Calculated properties

Compound & Space group & Case & Theory & Remark & Result \\
\hline
oxygen vacancy in a stack of (001)-oriented monoclinic HfO$_{2}$ between two Ti$_{3}$AlC(001) electrodes & - & 2.0 Å from the terminating plane of the electrode at interface 2, local bonding 1 Al + 2 Hf, density per area 7.5×10¹³ cm⁻² & r²SCAN & one site in one model; not checked against measurements & E$_{form}$ (E$_{F}$ = electrode Fermi level, μ referenced to molecular O$_{2}$) 5.88 eV; energy cost of moving oxygen from this site to an interstitial site deep in the electrode (negative when favourable) 1.72 eV; gettering energy of this site's O at pre-existing C vacancies in the electrode (negative = favorable) 0.26 eV; energy change on moving this site's O atom to the closer interface (negative if energetically favorable) 0.49 eV \\
AgAuCd$_{2}$ & Fm-3m & structure optimized with r2SCAN & PBEsol & the lattice has imaginary phonons at 295 K in one or more functionals & mean Fermi velocity v$_{F}$ 14.6 ×10⁵ m/s \\